InBr (indium(I) bromide) [Cmcm, orthorhombic], in the unit cell of InI / DFT (PBEsol) / mean distance to the nearest neighbour 2.971 Å / mean distance from the Br site to its 5 nearest neighbours 3.285 Å
CdZnSeTe [R3m, rhombohedral], in the unit cell of HgZnSeTe / DFT (PBEsol) / mean distance to the nearest neighbour 2.596 Å / mean distance from the Cd site to its 4 nearest neighbours 2.719 Å
Hg2SeTe [R3m, rhombohedral], in the unit cell of Cd2SeTe / DFT (PBEsol) / mean distance to the nearest neighbour 2.683 Å / mean distance from the Hg site to its 4 nearest neighbours 2.727 Å
GaAl2PN4 [I-42m, tetragonal], in the unit cell of GaAl2BN4 / DFT (PBEsol) / mean distance to the nearest neighbour 1.740 Å / mean distance from the P site to its 4 nearest neighbours 1.648 Å
ScTaO4 (scandium tantalate) [I-4m2, tetragonal], in the unit cell of YTaO4 / DFT (PBEsol) / mean distance to the nearest neighbour 2.039 Å / mean distance from the Sc site to its 4 nearest neighbours 2.124 Å
ScNi2Sn intermetallic [Fm-3m, cubic], in the unit cell of ScPd2Sn / DFT (PBEsol) / mean distance to the nearest neighbour 2.813 Å / mean distance from the Ni site to its 8 nearest neighbours 2.813 Å
InPd intermetallic [P-6m2, hexagonal], in the unit cell of LiPd / DFT (PBEsol) / mean distance to the nearest neighbour 2.609 Å / mean distance from the In site to its 12 nearest neighbours 2.675 Å
TaWGe4 [P4/mmm], on the lattice of TaWSi4 / DFT (PBEsol) / mean distance to the nearest neighbour 2.631 Å / mean distance from the Ge site to its 10 nearest neighbours 2.646 Å
MoCoCu2 [P4mm], on the lattice of TiCoCu2 / DFT (PBEsol) / mean distance to the nearest neighbour 2.447 Å / mean distance from the Mo site to its 14 nearest neighbours 2.697 Å
tetragonal rutile tin dioxide, -4.5% biaxial strain parallel to (001), zero out-of-plane strain / DFT (PBEsol) / mean distance to the nearest neighbour 1.976 Å / shortest distance from Sn to its first shell of neighbours 1.976 Å / longest distance from Sn to its first shell of neighbours 2.035 Å
B2 PdCu [Pm-3m, cubic], +3% biaxial strain parallel to (110), zero out-of-plane strain / DFT (PBEsol) / mean distance to the nearest neighbour 2.591 Å / shortest distance from Cu to its first shell of neighbours 2.591 Å / longest distance from Cu to its first shell of neighbours 2.642 Å
In2GaP3 [I-4m2], on the lattice of In2AlP3 / DFT (PBEsol) / mean distance to the nearest neighbour 2.462 Å / mean distance from the Ga site to its 4 nearest neighbours 2.398 Å
hcp hafnium, +2% biaxial strain parallel to (0001), zero out-of-plane strain / DFT (PBEsol) / mean distance to the nearest neighbour 3.115 Å / shortest distance from Hf to its first shell of neighbours 3.115 Å / longest distance from Hf to its first shell of neighbours 3.223 Å
SrGaSiH [P3m1, trigonal], +3.6% biaxial strain parallel to (0001), zero out-of-plane strain / DFT (PBEsol) (remark: doubtful) / mean distance to the nearest neighbour 2.139 Å / shortest distance from H to its first shell of neighbours 1.753 Å / longest distance from H to its first shell of neighbours 1.753 Å
BaGaGeH [P3m1] / DFT (PBEsol) (remark: doubtful) / mean distance to the nearest neighbour 2.140 Å / mean distance from the Ga site to its first shell of neighbours 1.732 Å
cubic ReO3 [Pm-3m], -3% biaxial strain in the (111) plane, other dimensions held / DFT (PBEsol) / mean distance to the nearest neighbour 1.836 Å / shortest distance from Re to its first shell of neighbours 1.836 Å / longest distance from Re to its first shell of neighbours 1.836 Å